Computed values

chromium orthoniobate (I4_1md)
functional: r2SCAN+U
ΔHf: -2.75 eV per atom

CoRhBi2 intermetallic (Pmm2)
functional: vdW-DF-cx
magnetic moment: 0.00 Bohr magnetons per atom

molybdenum(III) fluoride (R-3c)
functional: r2SCAN+U
modulus of elasticity in shear: 20 GPa
Young's modulus E: 48 GPa

Mn3Te4 (manganese telluride) (Cmmm)
functional: r²SCAN
highest magnetic moment on any atom: 4.39 μB
magnetization: 0.81 T
magnitude of the spin polarisation of the Fermi-level density of states: 100 %
energetic preference for ferromagnetism over the lowest-lying alternative ordering: 30.9 meV per magnetic atom

CsCl-type OsHf
functional: r²SCAN
magnetic moment: 0.00 Bohr magnetons per atom

MgZn2Be2Te5 (magnesium zinc beryllium telluride) (Pna2_1)
functional: r2SCAN+rVV10
magnetic moment: 0.00 Bohr magnetons per atom

CPN3 (P2_1)
functional: r2SCAN+rVV10
mass per unit volume: 3.32 g cm⁻³
E_hull (compound itself excluded from the hull): 308 meV per atom
cohesive energy: 5.08 eV per atom

CoCu2SbO5 (C2/m)
functional: r2SCAN+U+rVV10
volume: 11.7 Å^3/atom

LiPtSb (lithium platinum antimonide) (P4_2/mmc)
functional: r²SCAN
magnetic moment: 0.00 Bohr magnetons per atom

Na2CrF4 (sodium chromium fluoride) (P2_1/c)
functional: r2SCAN+U
remark: the magnetic order is undecided
magnetic moment: 0.57 Bohr magnetons per atom

Cr3GeTe3 (P6_3/m)
functional: r²SCAN
magnetic moment: 0.00 Bohr magnetons per atom

Ni2Si (P-62m)
functional: r²SCAN
mass per unit volume: 7.51 g cm⁻³
E_hull (compound itself excluded from the hull): -42 meV per atom
cohesive energy: 5.18 eV per atom
total DOS at the Fermi energy: 0.30 per eV per atom
lab value: Ni2Si (Pnma): density = 7.4 g/cm³ (300 K)

NiCoMnMo4B7N7S8Cl6 (P-3)
functional: r2SCAN+rVV10
volume: 16.1 Å^3/atom

Hf2Fe17 intermetallic (P6_3/mmc)
functional: r²SCAN
modulus of elasticity in shear: 73 GPa
Young's modulus E: 189 GPa

NaUTaO6 (sodium uranium tantalum oxide) (Pnma)
functional: r2SCANh
magnetic moment: 0.00 Bohr magnetons per atom

Fr2PtSb2 (Cmcm)
functional: r²SCAN
volume: 41.9 Å^3/atom